Simulation summary

Crystal & Symmetry & Case & Theory & Result \\
\hline
YHf$_3$N$_4$ & #194 & - & HSE06 & calculated band gap 0.00 eV \\
AgInSnSe$_4$ & #82 & - & r²SCAN+rVV10 & energy above hull 6 meV/atom; cohesive energy 3.34 eV/atom; density 5.61 g/cm³; formation energy with spin-orbit coupling -0.467 eV/atom \\
Sr$_2$Pd$_3$Ga$_4$Al & #115 & - & r²SCAN & bulk modulus 80 GPa \\
RbBa$_2$P$_5$O$_{15}$ & #7 & - & r²SCAN & distance to the next valence band 0.00 eV \\
Ni$_2$Sc$_2$O$_7$ & #227 & - & r²SCAN+U shifted to the HSE06 gap & direct absorption at 589 nm 3.2 per μm; efficiency of an ideal solar cell 0.5 μm thick by direct absorption 22.2 % \\
RbSbClF$_3$ & #2 & - & r²SCAN & r2SCAN gap without the coupling 4.60 eV \\
VRuIrPt & Pmmm & - & r²SCAN & formation energy -0.44 eV per atom \\
Hf$_2$PdZn$_3$ & #69 & - & r²SCAN & width of hyperbolic range 0.00 eV; mean interband ε2 from 800 to 2500 nm 26 \\
Cu$_2$Nb$_3$Se$_6$ & #36 & - & r²SCAN & states at the Fermi level 0.32 per eV per atom \\
Y4SnGeN & Cmcm & - & r²SCAN & nearest neighbours (Y–N) 2.31 Å; nearest neighbours (Y–Ge) 3.03 Å; nearest neighbours (Y–Sn) 3.06 Å \\
C$_{14}$H$_{21}$NO & #4 & - & r²SCAN+rVV10 shifted to the HSE06 gap & refractive index at 589 nm (along b) 1.66; refractive index at 589 nm (at 13° from c) 1.66; refractive index at 589 nm (at 24° from a) 1.70 \\
β-iron monoboride & - & - & r²SCAN & electrons per atom (filled shells, Fe 3d) 6.7; band centre from the Fermi level (filled shells, Fe 3d) -3.15 eV; electrons per atom (filled shells, B 2p) 2.7; band centre from the Fermi level (filled shells, B 2p) -5.72 eV \\
ZrNi$_5$Zn$_7$ & #44 & - & r²SCAN & colour CIELAB (L*) 81; colour CIELAB (a*) 1; colour CIELAB (b*) 4; colour CIELAB (C*) 4 \\
Cu$_2$MnTi$_3$(PO$_4$)$_6$ & #1 & - & r²SCAN+U & nearest neighbours (P–O) 1.49 Å; nearest neighbours (Ti–O) 1.87 Å; nearest neighbours (Mn–O) 1.89 Å; nearest neighbours (Cu–O) 2.02 Å \\
CaLa$_2$Pd$_2$ & #127 & - & r²SCAN & mean Bader charge (La) 1.20 e; mean Bader charge (Pd) -1.65 e \\
RbSbBr$_6$ & #15 & - & r²SCAN+rVV10 & volume 32.2 Å³ per atom \\
K$_2$VO(P$_2$O$_7$) & #100 & - & r²SCAN+U & Neel temperature 0.83 K; mean field temperature 2.2 K; Curie Weiss temperature -2.8 K; magnon bandwidth 1.2 meV; fastest magnon speed 0.72 km/s \\
Co$_3$Ir & #44 & - & r²SCAN & log moment slope with log volume 1.11; hydrostatic bulk modulus 241 GPa \\
BaCoGa2 & Cmcm & - & r²SCAN with spin–orbit coupling & magnetic anisotropy constant 0.19 MJ/m³; magnetic anisotropy energy 0.11 meV per magnetic atom \\
Zr3Co2Ru & P4/mmm & - & r²SCAN & mean Bader basin volume (Zr) 14.0 Å³; mean Bader basin volume (Co) 18.5 Å³; mean Bader basin volume (Ru) 21.8 Å³ \\
TaWMo & Fmm2 & - & r²SCAN & resistivity times mean free path along worst axis 10.0 ×10⁻¹⁶ Ω m² \\
Ba$_6$Bi$_2$SbAs & #14 & - & r²SCAN+rVV10 & elastic constant (C46) -0.5 GPa \\
Cs$_2$RbNp$_3$O$_{12}$ & #166 & - & r²SCAN & volume 19.1 Å³ per atom \\
RuTl$_2$Cl$_6$ & I4/mmm & - & r²SCAN+rVV10 & mean Bader basin volume (Tl) 28.7 Å³; mean Bader basin volume (Ru) 12.3 Å³; mean Bader basin volume (Cl) 26.0 Å³ \\
Rb2Zn5Sb4 & Cmcm & 121Sb Mössbauer spectrum & r²SCAN+rVV10 & mean isomer shift against InSb 0.88 mm/s \\
Sr$_2$VMoO$_6$ & #65 & - & r²SCAN+U & electron mass (along a) 0.48 m_e; electron mass (along b) 6.8 m_e; electron mass (along c) 14 m_e \\
Sr$_3$CoNb$_2$O$_9$ & #12 & - & r²SCAN+U & distance to the next valence band of its spin 0.01 eV \\
C$_7$H$_7$MnN$_7$O & #9 & - & r²SCAN+rVV10 & elastic constant (C44) 5.0 GPa; elastic constant (C55) 8.9 GPa; elastic constant (C66) 12.9 GPa; elastic constant (C15) 1.8 GPa; elastic constant (C25) -1.9 GPa; elastic constant (C35) 4.3 GPa \\
Na$_2$MnFeO$_4$ & #10 & - & HSE06 & calculated band gap 1.81 eV \\
Bi$_3$MnSe$_6$ & #11 & - & r²SCAN+rVV10 & site moments (Mn) 3.91 μB \\
Ti$_3$SeCl$_7$ & #143 & - & HSE06 & calculated least direct gap 2.47 eV \\
K$_2$LiUBr$_6$ & #225 & - & r²SCAN+U & site moments (U) 2.77 μB \\